DFT results

- first intermediate in the aqueous cleavage of the Ge-O bond of Ge(OH)3-OH by HF2⁻, 3 further explicit waters, etchant at 1 mol/L, associative path; at this point: adduct: B3LYP-D4/C-PCM Ge–O distance to the leaving group 1.816 Å, new Ge–F bond length 1.895 Å, angle between the newly bound group and the leaving group at the reaction center 89 deg
- first transition state in the aqueous cleavage of the Ge-O bond of Ge(GeH3)3-OGeH3 (a cluster model of germanium's native oxide) by OH⁻, 3 further explicit waters, etchant at 1 mol/L, associative path; at this point: Ge-O forms and H transfer: B3LYP-D4/C-PCM Ge–O distance to the leaving group 1.868 Å, imag. freq. (abs. value) 859 cm⁻¹, length of the partially formed Ge-O bond 2.795 Å, ∠(forming bond, bond to LG) 176 deg